DFT results

Within PBEsol ΔSCF on r2SCAN geometries, Sr on Zr's site next to a vacancy of O in monoclinic ZrO2 (space group P21/c) (charge 0, on the O site with 3 Zr at 2.05 to 2.16 Å, atom: Sr with 7 O at 2.28 to 3.07 Å, part of the defect) (remark: such values missed their lab check, which had only other elements) is found to have a core-level Sr 3d binding-energy shift (relative to Sr on Zr's site at charge -2) of 1.32 eV.